First-principles data

When an In atom (with a share of the trapped electrons; neighbours O at 2.17 and 2.26 Å; nearest metal Zn at 3.33 Å; 3.12 Å from the defect) at interstitial H (charge -1; as a hydroxyl; nearest metals Ga at 2.5 Å, Zn at 2.7 Å, In at 2.8 Å, In at 3.1 Å and In at 3.1 Å) in amorphous InGaZnO4 of low density (4.75 g/cm³) is calculated with DFT-r2SCAN (remark: a learned potential made the glass; metals trap two of the electrons, and in HSE06 such forms are almost never as stable as charge +1; includes a lasting rearrangement of the glass), the excess s-electron population in the atomic sphere over that of the same atom in the absence of the defect is 0.37.